- Ga3AlO6 (Pm): MACE-MPA-0+D3(BJ) (machine-learned potential) energy of mixing from Al2O3 and Ga2O3 in the R3m structure 42.81 meV/atom